zinc-blende SiGe (space group F-43m), B on Ge's site next to interstitial F, an ordered alloy, charge -1, spin 1/2, about Cs symmetry, nucleus: Ge with 1 F at 2.24 Å and 3 Si at 2.35 to 2.36 Å, with the most spin / HSE06 (remark: this charge is never the stable one; probably depends on the cell's size; the isotropic part lacks core polarization) / principal ⁷³Ge hyperfine value (smallest in size) -47.4 MHz / principal ⁷³Ge hyperfine value (middle in size) -47.6 MHz / principal ⁷³Ge hyperfine value (largest in size) -97.5 MHz
cubic Y2O3 (space group Ia-3), Ge on Y's site next to Ge on Y's site, charge +1, spin 1/2, on the Y site with 6 O at a mean 2.28 Å and the Y site with 6 O at a mean 2.28 Å, about C1 symmetry, nucleus: Ge with 4 O at 1.77 to 1.81 Å, part of the defect, 3.89 Å from the atom with the most spin / HSE06 (remark: this charge is never the stable one; the isotropic part lacks core polarization) / principal ⁷³Ge hyperfine value (smallest in size) -0.80 MHz / principal ⁷³Ge hyperfine value (middle in size) -0.87 MHz / principal ⁷³Ge hyperfine value (largest in size) -1.04 MHz
diamond-cubic Ge (space group Fd-3m), Al on Ge's site next to S on Ge's site, at the measured lattice, charge 0, spin 1/2, about C3v symmetry, nucleus: Ge with 4 Ge at 2.45 to 2.46 Å, 2.45 Å from the atom with the most spin, mean of 6 alike / HSE06 (remark: the cell is far too small for this state; sensitive to the k-mesh; the isotropic part lacks core polarization) / principal ⁷³Ge hyperfine value (smallest in size) -4.83 MHz / principal ⁷³Ge hyperfine value (middle in size) -5.32 MHz / principal ⁷³Ge hyperfine value (largest in size) -6.35 MHz
alpha-quartz germanium dioxide (space group P3121), Al on the Ge site (AlGe), charge 0, spin 1/2, about C1 symmetry, nucleus: Ge with 4 O at 1.72 to 1.75 Å, 3.97 Å from the atom with the most spin / HSE06 (remark: HSE06, which gave the structure, may spread the hole too far; the isotropic part lacks core polarization) / principal ⁷³Ge hyperfine value (smallest in size) 3.63 MHz / principal ⁷³Ge hyperfine value (middle in size) 3.91 MHz / principal ⁷³Ge hyperfine value (largest in size) 4.01 MHz